| formula | space group | case | measured | functional | result |
|---|---|---|---|---|---|
| strontium bismuth tantalum oxide SrBi2Ta2O9 | I4/mmm | - | SrBi2Ta2O9 (Cmc21): density = 8.801 g/cm³ (from XRD lattice parameters) | DFT (r2SCAN) | energy above hull 21 meV/atom; cohesive energy 6.00 eV/atom; density 8.93 g/cm³; formation energy with spin-orbit coupling -2.510 eV/atom |
| cubic Y2O3 | Ia-3 | complex formed by a substitutional Ge impurity at the Y site and a substitutional F impurity at the O site | - | DFT (r2SCAN) | metastable transition level above valence band (+2/+1) 2.94 eV; metastable transition level above valence band (+1/0) 2.17 eV; metastable transition level above valence band (-2/-3) 4.81 eV |
| yttrium manganese oxide YMn2O5 | Pbam | (010)-oriented surface, terminated by 2 O, with Y beneath | - | r²SCAN+U | surface energy 2.63 J/m² |
| Ba2Ca2BiSbS | I4mm | (110)-oriented surface, terminated by a half-occupied layer of Ca, with Ba2BiSbS beneath | - | r²SCAN+rVV10 | surface energy 0.53 J/m² |